DFT results

adsorbate-free Cu (111) facet, Cl atom (bonded to 3 Cu of the surface) of reacted SiHCl3 (split into Cl2HSi (on Cu) and Cl (on Cu)), coverage 1.14 × 10¹⁴ cm⁻²; r2SCAN+rVV10 (remark: other products may be lower); shortest Cl–Cu_surf bond distance: 2.34 Å; longest Cl–Cu(surf) bond length: 2.39 Å; vertical position with respect to the top non-H surface atom prior to adsorption: 1.9 Å